crystal & case & theory & remark & initial-state Zn 1s binding-energy shift (relative to its element's mean in the defect-free film) [eV] & initial-state Zn 1s binding-energy shift (relative to the same atom without the defect) [eV] \\
\hline
am-InGaZnO4 & Zn atom (bonded to 4 O; 2.46 Å from the defect) at interstitial H (charge -1; as H on metal; nearest metals Zn at 1.7 Å, Zn at 1.8 Å, In at 2.2 Å, Zn at 2.5 Å and In at 3.2 Å) & r²SCAN & not checked against measurements; a learned potential made the glass; usually not the lowest form at this charge; without the cell's charged background, about 0.2 eV higher per unit of positive charge; with the core hole its sign may differ & 0.21 & 0.01 \\